Computed values

rutile cell of 8 TiO2 formula units in which hafnium replaces 1 of the titanium atoms, (101)-oriented film fully strained on RuO2, P-1 symmetry, axes of the ideal rutile cell, monodomain at 0 K and fixed strain
functional: DFT-LDA
remark: the same calculation in r2SCAN+rVV10 missed its lab check; a very soft mode makes the permittivity uncertain normal to the film; for one orientation of the dopants; undoped rutile TiO2 comes out much too soft
lowest eigenvalue of ε(0): 99.4
principal static dielectric constant ε2 (ε1 ≤ ε2 ≤ ε3): 145
largest principal static dielectric constant: 510

In-Ga-Zn oxide (amorphous, 2:2:1 metal atomic ratio), O atom (bonded to 2 In, 1 Ga and 1 Zn at 1.96 to 2.19 Å), undefected host, quenched structure no. 5
functional: HSE06 on r2SCAN geometries
remark: such values missed their lab check; a learned potential made the glass
¹⁷O C_Q: 4.75 MHz

a-Zn2SiO4, reaction Si-O + H2O → Si-OH + H-O of one molecule with one Si-O bond, attack at Si with 4 O nearest neighbors, breaking a typical 1.62 Å bond to O, which has 1 Si and 2 Zn neighbors and bond angles of 120° and 141° with that bond
functional: transition-state theory on r2SCAN+rVV10
remark: not checked against measurements; a learned potential made the glass; other bonds change too; the search is unsure in glasses with a metal; the highest of 2 saddles; includes the molecule's move from another atom, where it may react more easily; rough, as the saddle's unstable mode wasn't resolved; the attacked bond doesn't fully break; no tunnelling or back reaction
log10 of the first-order rate constant in s⁻¹ at 400 °C for a molecule adjacent to the bond: 9.4
log10 of the first-order rate constant in s⁻¹ at 900 °C for a molecule adjacent to the bond: 10.9

gas-phase electron-impact dissociative ionization BHBr + e⁻ → Br⁺ + BH + 2e⁻
functional: r2SCAN-D4//ωB97X-D3(BJ)
remark: not checked against measurements
thermochemical onset at 0 K: 16.03 eV

gas-phase reaction [Mg(SH)2]2 → 2 Mg(SH)2
functional: a collision-limit estimate on PBE0-D3(BJ)
remark: not checked against measurements
upper bound on log10(k∞/s⁻¹) at 200 °C: -1.8
upper bound on log10(k∞/s⁻¹) at 300 °C: 1.8
upper bound on log10(k∞/s⁻¹) at 400 °C: 4.3

InGaZnO4 quenched into the amorphous state at 3 K ps⁻¹, In atom (bonded to 5 O; 3.20 Å from the defect) at an O vacancy holding one H (charge -1; as H on metal; the missing O was bonded to 1 In and 2 Ga; nearest metals Ga at 1.6 Å, In at 1.6 Å, Ga at 2.2 Å, In at 3.1 Å and Ga at 3.6 Å)
functional: r²SCAN
remark: such values missed their lab check, which had only other elements; a learned potential made the glass; metals trap two of the electrons, and in HSE06 such forms are almost never as stable as charge +1; the sign means little, as η is near 1
¹¹⁵In quadrupolar coupling constant C_Q: 140 MHz
asymmetry parameter η of the electric field gradient tensor: 0.92

RhAl (CsCl prototype), Σ5 (310)[001] symmetric tilt GB, Mo on Rh site, one solute per 0.84 nm² of boundary area
functional: GGA-PBEsol
remark: not checked against measurements
ΔW_sep per solute atom (Rice-Wang), as-cleaved solute site, negative for embrittlement: 1.39 eV

amorphous Ga-Zn mixed oxide with a molar Ga-to-Zn ratio of 2:1, O vacancy holding one H (charge 0; as H on metal; the missing O was bonded to 2 Ga and 1 Zn; nearest metals Zn at 1.8 Å, Ga at 1.8 Å, Ga at 2.4 Å, Ga at 3.0 Å and Ga at 3.3 Å)
functional: HSE
remark: not checked against measurements; a learned potential made the glass
energy with respect to the mean of the two adjacent charge states (positive means this state is never stable): 0.84 eV

Rh(111) with adsorbed AlHF2
functional: detailed balance with unit sticking on optB88-vdW//rev-vdW-DF2
remark: the same calculation in rev-vdW-DF2 missed its lab check on binding energies; a bond is so stretched that an adsorbate may be little more than its pieces
log10 k_des (s⁻¹) at 200 °C: -7.6
log10 k_des (s⁻¹) at 300 °C: -3.5
log10 k_des (s⁻¹) at 400 °C: -0.7

AlCl3 adsorbed on bare NiSi(010), in the setting Pnma, whose b is the shortest axis, coverage 0.89 per nm², intact
functional: r2SCAN+rVV10
remark: the thin slab distorts; the surface is metastable, as it has a lower form
E_def,surf: 0.20 eV
deformation energy of the adsorbate: 1.76 eV
interaction energy of the deformed adsorbate and surface: -4.21 eV
nonlocal dispersion component of E_ads: -0.42 eV
ΔZPE of adsorption: 0.02 eV
highest adsorbate harmonic frequency: 545 1/cm

single B dopant replacing a host atom 4.5 Å under the Ti(0001) surface
functional: BEEF-vdW on rescaled rev-vdW-DF2 geometries
remark: the same calculation in rev-vdW-DF2 missed its lab check on pure metals; magnetic, but relaxed without spin
substitution energy of B for Ti (B referenced to gas-phase BH3 minus 3/2 H2, Ti to solid Ti): -0.34 eV

amorphous SiO2 film with W(110) top and bottom electrodes and 1.8 × 10¹⁴ cm⁻² of extra oxygen, O atom (bonded to 1 Si at 1.67 Å and 1 W at 1.91 Å with an angle of 103°; 2.1 Å into the amorphous SiO2 from the electrode's outer plane) in a stack
functional: PBEsol ΔSCF on r2SCAN geometries
remark: atoms' shifts narrowly missed their lab check; one small model of the interface; the stack has a lower, rebuilt form; the oxide's binding energies are probably too high
XPS binding energy of O 1s with respect to the Fermi level, calibrated to a single experimental line: 530.28 eV

substitutional N on an O site with added H near the amorphous Al2O3/amorphous InGaZnO4 interface, distance from interface 1 into the amorphous InGaZnO4: 2.5 Å
functional: TASK
remark: one site in one model; the glass itself may hold the carrier; the passivant doesn't stay bonded at the defect; includes a wider rearrangement of the stack; the same calculation in HSE06 missed its lab check
+4/0 trap level above the valence band edge of amorphous InGaZnO4: 0.71 eV

alpha-quartz SiO2 (space group P3221), Zr on Si's site next to interstitial Na, charge +1, atom: Na with 6 O at 2.19 to 2.56 Å and 2 Si at 2.82 to 2.84 Å, part of the defect
functional: HSE06 ΔSCF on r2SCAN geometries
remark: such values missed their lab check, which had only other elements
ΔEB(Na 1s) relative to Na_i (q = +1): -0.18 eV

gaseous Si2Br6, name: hexabromodisilane
functional: ωB97M-V//ωB97X-D3(BJ)
remark: an electronic state is unsure
anion relaxation energy (E_relaxed − E_neutral geometry): -1.41 eV

clean Cu(111) compared with amorphous HfO2 with an OH density of 6.7 nm⁻², initial uptake of (cyclopentadienyl)tris(dimethylamido)hafnium after the inhibitor 1,3-dimethylimidazol-2-ylidene (100 Pa; a layer with a one-molecule gap in each cell wherever it stays), under 10 Pa of precursor
functional: transition-state theory on rev-vdW-DF2//r2SCAN+rVV10 (no better than guessing on published processes)
remark: this method missed its lab check on sticking probabilities; first steps on ideal surfaces, not a film's selectivity; one patch of a glass that a learned potential made; this approach missed its lab check on selectivity; uptake on Cu(111) is rough
log10 of the relative uptake rate on Cu(111) versus HfO2 at 150 °C: -17.7
log10 of the relative uptake rate on Cu(111) versus HfO2 at 250 °C: -15.6
log10 of the relative uptake rate on Cu(111) versus HfO2 at 350 °C: -13.8